Computed values

diamond cubic silicon, substitutional Rh impurity, neutral, 1 unpaired electron, 1e20 defects/cm³ | HSE06 (partly with r2SCAN force constants) + T-matrix and Boltzmann transport (remark: the same calculation in r2SCAN missed its lab check; leaves out scattering by the defect's spin or reorientation; rough, as its electronic state depends on the k-points) | lattice thermal conductivity suppression (1 − κ<sub>L</sub>/κ<sub>L</sub>,0) at 300 K: 76 % | excess thermal resistivity at 300 K: 18 m K/kW
cubic zinc telluride, As-for-Zn substitution, charge +1, no free-carrier scattering, 1e20 defects/cm³ | HSE06 (partly with r2SCAN force constants) + T-matrix and Boltzmann transport (remark: the same calculation in r2SCAN missed its lab check on dopants that give free carriers; the defect's scattering is probably a little low; from a small supercell, whose images affect the defect strongly) | lattice thermal conductivity suppression (1 − κ<sub>L</sub>/κ<sub>L</sub>,0) at 300 K: 54 % | excess thermal resistivity at 300 K: 66 m K/kW